First-principles data

compound & case & functional & remark & result \\
\hline
SiClF adsorbed on Ru/Si-terminated CsCl-type RuSi(110) & - & rev-vdW-DF2 & - & nearest-neighbour Si_ads–Ru_surf distance 2.42 Å; nearest-neighbour distance from adsorbate Si to surface Si 2.91 Å; d_F–Si of the adsorbed species 1.62 Å; d_Si–Cl of the adsorbed species 2.08 Å \\
SiCl2/H(1 ML, fcc)/Ru(0001) & coverage 0.99 per nm², intact & r2SCAN+rVV10 & a lower site may have been missed; a bond of the surface opens & shortest interfacial Si-Ru bond, adsorbate Si to substrate Ru 2.32 Å; shortest interfacial Si-H bond, adsorbate Si to substrate H 1.69 Å; largest change in Si-Cl bond length on adsorption -0.011 Å \\
Si(OEt)4 adsorbed on bare RuAl(110) & coverage 1.00 per nm², intact & rev-vdW-DF2 & at best metastable, as a reacted form is lower in r2SCAN+rVV10 & shortest interfacial Si-Ru bond, adsorbate Si to substrate Ru 2.40 Å \\